{"compound": "tungsten trioxide", "space_group": "#173", "measured": "WO3 (P21/c): formation enthalpy -2.116 eV/atom", "method": "DFT (LDA)", "remark": "doubtful: it includes the strain energy of another functional's geometry", "E_f [eV atom⁻¹]": -2.47}
{"compound": "ordered Zr0.5Ti0.5GeO4", "space_group": "#13", "system": "2 + 2 superlattice", "method": "DFT-HSE06", "mean bond length at the Zr site for 8-fold coordination [Å]": 2.208, "mean bond length at the Ti site for 8-fold coordination [Å]": 2.133}
{"compound": "CuAuCs2Se2", "space_group": "#12", "method": "r2SCAN+D4", "remark": "doubtful", "reciprocal of the direction-averaged inverse hole effective mass [m_0]": 0.452}
{"compound": "CrB-type YGe", "method": "DFT-HSE06", "E_f [eV atom⁻¹]": -1.00}
{"compound": "YScAu2Cd2", "space_group": "P4/mmm", "system": "1 + 1 superlattice", "method": "DFT (LDA)", "electronic density of states near the Fermi level (within about 0.4 eV) [states/eV per atom]": 0.483}
{"compound": "SnMgPAs", "space_group": "#9", "method": "DFT-HSE06", "V/N [A^3/atom]": 26.2}
{"compound": "ordered Sc0.25Ga0.25In0.25Al0.25N", "space_group": "#6", "system": "1 + 1 superlattice", "method": "LAK", "remark": "doubtful: the cells may differ in a second way, such as a distortion that only some of them made, so their differences needn't come from the stated change", "photon energy at which the absorption coefficient reaches 10 μm⁻¹ [eV]": 3.841}
{"compound": "Y2BiO2", "space_group": "I4/mmm", "method": "LAK", "reflectivity R(λ = 589 nm) [%]": 1.707, "n at 193 nm": 1.353, "extinction coefficient at 193 nm": 1.372}
{"compound": "Ni2WCrBa2As4", "space_group": "#21", "system": "2 + 2 superlattice", "method": "PBEsol+DMFT", "largest lasting magnetic moment of any d shell in the paramagnetic regime [μ_B]": 2.759, "largest instantaneous d-shell magnetic moment [μ_B]": 3.216}
{"compound": "ordered K0.5Na0.5NbO3", "space_group": "#99", "system": "1 + 1 superlattice", "measured": "K0.5Na0.5NbO3 (alloy, Amm2): density 4.46 g/cm³ (hot-pressed, dense ceramic)", "method": "DFT-HSE06", "volumetric mass density [g/cc]": 4.532, "mean nearest-neighbour distance [Å]": 2.058, "length of lattice vector a [Å]": 3.933, "c-axis lattice parameter [Å]": 8.148, "mean bond length at the K site for 12-fold coordination [Å]": 2.840, "mean bond length at the Na site for 12-fold coordination [Å]": 2.801}
{"compound": "Zn2C", "space_group": "#225", "method": "DFT (LDA)", "V/N [A^3/atom]": 10.8}
{"compound": "ordered BaZn0.5Hg0.5O2", "space_group": "#10", "system": "1 + 1 superlattice", "method": "DFT-r2SCAN", "volumetric mass density [g/cc]": 5.421, "mean nearest-neighbour distance [Å]": 2.064, "length of lattice vector a [Å]": 6.726, "length of lattice vector b [Å]": 4.120, "c-axis lattice parameter [Å]": 7.139, "lattice parameter β (conventional cell) [deg]": 110.6}